Simulation summary

With r²SCAN, we obtain for an O atom (bonded to 1 In, 1 Ga and 1 Zn; 3.56 Å from the defect) at interstitial H (charge +1; as a hydroxyl; nearest metals In at 2.7 Å, In at 2.8 Å, Zn at 2.9 Å, In at 3.2 Å and In at 3.6 Å) in amorphous InGaZnO4 of low density (4.75 g/cm³) (remark: not checked against measurements; a learned potential made the glass; includes a lasting rearrangement of the glass; without the cell's charged background, about 0.2 eV higher per unit of positive charge; with the core hole its sign may differ) an O 1s binding energy shift in the initial-state approximation, relative to the O mean in the pristine film of 0.22 eV and an initial-state ΔBE(O 1s) vs. the same atom without the defect of -0.12 eV.